DFT results

Crystal & Symmetry & Theory & Remark & Magnetic moment per atom [μ_B/atom] \\
\hline
rhombohedral Ca3MgCdSb2Te2 & #160 & r2SCAN+rVV10 & - & 0.00 \\
rhombohedral KHf4Zr2N7 & #166 & DFT (r2SCAN) & - & 0.00 \\
orthorhombic Y3NTe3 & #62 & r2SCAN+rVV10 & - & 0.00 \\
trigonal LaCdAsTe & #164 & r2SCAN+rVV10 & - & 0.00 \\
Na3VO4 & I-42m & r2SCAN+U & - & 0.00 \\
tetragonal TmZrGa4 & #119 & DFT (r2SCAN) & 4f moments left out & 0.00 \\
CeN & Fm-3m & DFT (r2SCAN) & the magnetic order is undecided & 0.34 \\
cubic Li3GdN2 & #206 & r2SCAN+rVV10 & - & 0.00 \\
tetragonal Ta8Si9As7 & #99 & DFT (r2SCAN) & - & 0.00 \\
rhombohedral Mg3AsN & #167 & DFT (r2SCAN) & - & 0.00 \\
monoclinic Mo3O8 & #11 & r2SCAN+U & - & 0.00 \\
orthorhombic Gd3Ir & #62 & DFT (r2SCAN) & - & 5.75 \\
tetragonal ordered MgSe0.5S0.5 & #123 & r2SCAN+rVV10 & - & 0.00 \\
tetragonal LaPt2B2C (lanthanum platinum borocarbide) & #139 & DFT (r2SCAN) & - & 0.00 \\
orthorhombic Ba2AgC12Bi2 & #51 & r2SCAN+rVV10 & - & 0.00 \\
monoclinic Ca2CdO3 & #12 & r2SCAN+rVV10 & - & 0.00 \\
4H-tin disulfide & #186 & r2SCAN+rVV10 & - & 0.00 \\
MgAl4O7 & C2/c & HSEsol & - & 0.00 \\
ThNi2Ge2 & I4/mmm & DFT (r2SCAN) & - & 0.00 \\
Ca2CuAl2Si3 & P3m1 & DFT (r2SCAN) & - & 0.00 \\
Ti6Ni17Ge7 & I4mm & DFT (r2SCAN) & - & 0.00 \\
monoclinic CuZnGeO4 & #14 & hybrid DFT (HSE06) & the magnetic order is undecided & 0.00 \\
tetragonal LiCaMgPd13Si2 & #99 & DFT (r2SCAN) & the magnetic order is undecided & 0.00 \\
β-magnesium sulfate & - & DFT (r2SCAN) & - & 0.00 \\